| Crystal | Symmetry | Case | Theory | Remark | Result |
|---|---|---|---|---|---|
| gallium nitride (GaN) | - | B–Ga complex (B_Ga–Gaᵢ), q = 0, S = 1/2, approximate Cs symmetry | r2SCAN on HSE06 geometries | - | net spin on all the B atoms 0.20 electrons; net spin on all the Ga atoms 0.27 electrons; net spin on all the N atoms 0.53 electrons |
| zircon-type hafnium silicate | - | B–Si complex (B_Si–Si_Hf), spin-1/2 center with charge 0 and roughly C1 symmetry | DFT-HSE06 | a lower, rearranged state exists | net spin on all the B atoms 0.00 electrons; net spin on all the Hf atoms -0.01 electrons; net spin on all the O atoms 1.01 electrons; net spin on all the Si atoms 0.00 electrons |
| boron nitride (BN) | F-43m | Si–H complex (Si_B–Hᵢ), S = 1/2 center, net charge +1, symmetry ~C3v | DFT-HSE06 | this charge is never the stable one | net spin on all the B atoms 0.10 electrons; net spin on all the H atoms 0.47 electrons; net spin on all the N atoms 0.40 electrons; net spin on all the Si atoms 0.03 electrons |
| C | Fd-3m | B on C's site next to B on C's site, charge -1, spin 1/2, about D3d symmetry | DD-PBE0 on HSE06 geometries | - | net spin on all the B atoms 0.60 electrons; net spin on all the C atoms 0.40 electrons |
| magnesium oxide (MgO) | - | B–B complex (B_Mg–B_Mg), spin-1/2 center with charge +1 and roughly C2 symmetry | DFT-HSE06 | this charge is never the stable one | net spin on all the B atoms 0.59 electrons; net spin on all the Mg atoms 0.03 electrons; net spin on all the O atoms 0.38 electrons |